[r²SCAN+rVV10] tetragonal RbNaIn2Br8 (rubidium sodium indium bromide) (space group I-4m2): mean Bader basin volume V_Bader of Rb = 27.0 Å^3, mean Bader basin volume V_Bader of Na = 11.3 Å^3, mean Bader basin volume V_Bader of In = 19.2 Å^3, mean Bader basin volume V_Bader of Br = 43.8 Å^3
[r²SCAN+U] tetragonal Li2CuF4 (lithium copper fluoride) (space group P4_122): magnetic moment per atom = 0.00 μB per atom
[r²SCAN] monoclinic Sr2In3Ge2 (strontium indium germanide) (space group C2/m): ε2^inter(0.5 eV) = 81, ε2^inter(0.75 eV) = 53, ε2^inter(1 eV) = 38, ε2^inter(1.25 eV) = 33, ε2^inter(1.5 eV) = 29, ε2^inter(2 eV) = 21
[r²SCAN+rVV10] CaFeB (space group P4/nmm): average QTAIM charge of Fe = 0.05 e, average QTAIM charge of B = -1.00 e
[HSE06] rhombohedral Rb2HgZr3O8 (rubidium mercury zirconium oxide) (space group R3m): calculated band gap = 3.91 eV
[r²SCAN+U] orthorhombic K2Cu(CO3)2 (space group Fdd2): E_above_hull = 0.0 meV atom⁻¹, density = 2.82 g/cc [experimental value: density 2.79 g/cm³ (single crystal)]
[r²SCAN] Li2HfTiIr2Ge2 (space group P-4m2): n-type DOS effective mass = 0.86 mₑ, conduction-band effective DOS at 300 K = 2e+19 cm⁻³, energy separation to the next conduction band = 0.28 eV, effective mass (holes) = 0.68 mₑ, m*_DOS,h = 1.2 mₑ, valence band effective density of states Nv at 300 K = 3.1e+19 cm⁻³
[r²SCAN+rVV10] K2HfSeS2 (space group Cmcm): main component Vzz of the EFG tensor at K = -1.35 ×10²¹ V/m², potassium electric field gradient (EFG) asymmetry parameter = 0.84, magnitude of the K quadrupole coupling constant = 1.97 MHz, highest K NQR frequency = 1.09 MHz, main component Vzz of the EFG tensor at Hf = 13.6 ×10²¹ V/m², hafnium electric field gradient (EFG) asymmetry parameter = 0.44